First-principles data

Ge-Ge bond oxidation by aqueous H2O2 in wet etching of germanium (modeled as a Ge(OH)F2-GeH3 cluster), 3 further explicit waters, etchant at 1 mol/L, multistep oxidation | PBE0-D3(BJ)/SMD//B3LYP-D4 (remark: this method missed its lab check; in ωB97M-V/SMD it lies below a neighboring minimum, so is no barrier from that side) | ΔG‡(TS2, H transfer) measured from the separated reactants at 25 °C: 34.3 kJ/mol